YC (F-43m) by SOGGA11 -> formation energy from the elements 0.32 eV atom⁻¹